Calculated properties

r2SCAN run on Sc₆PtZn₃ (space group P2₁/m) finished: magnetization = 0.049 T, spin polarization at E_F = 2 %
r2SCAN+rVV10 run on Rb₃Y₃PuS₈ (space group R-3m) finished: magnetization = 0.11 T
r2SCAN run on CsSrNp₂O₇ (space group P4/mmm) finished: magnetization = 0.058 T
r2SCAN run on Zr₁₁Co₄Zn₉ (space group Cmmm) finished: magnetization = 0.070 T, spin polarization at E_F = 6 %
r2SCAN run on Ni₈PtB₂ (space group C2/m) finished: magnetization = 0.070 T, spin polarization at E_F = -17 %
r2SCAN run on Sr₂LaIn (space group P4mm) finished: magnetization = 0.075 T, spin polarization at E_F = 50 %
r2SCAN run on V₁₂Si₃As (space group Pmmm) finished: magnetization = 0.091 T, spin polarization at E_F = -25 %
r2SCAN+rVV10 run on Cs3ThNp2Se6 (space group C2/m) finished: magnetization = 0.25 T, spin polarization at E_F = 40 %
r2SCAN run on K₂Cu₄Am₄S₉ (space group C2/m) finished: magnetization = 0.67 T, spin polarization at E_F = 100 %
r2SCAN+rVV10 run on Eu₂Cl₅ (space group C2/c) finished: magnetization = 0.87 T, spin polarization at E_F = 100 %
r2SCAN+rVV10 run on Cs₆Au₂I₂Cl (space group C2/m) finished: magnetization = 0.020 T, spin polarization at E_F = 16 %
r2SCAN run on SrRh₂Cu (space group R3m) finished: magnetization = 0.14 T, spin polarization at E_F = -50 %
r2SCAN+U+rVV10 run on KTiSnCl₆ (space group C2/c) finished: magnetization = 0.045 T
r2SCAN run on Ba₄PdBi (space group C2/c) finished: magnetization = 0.017 T, spin polarization at E_F = 1 %
r2SCAN run on YMgSn (space group P-62m) finished: magnetization = 0.13 T, spin polarization at E_F = -8 %
r2SCAN run on NaSrZn2F8 (space group I-4) finished: magnetization = 0.072 T, spin polarization at E_F = -100 %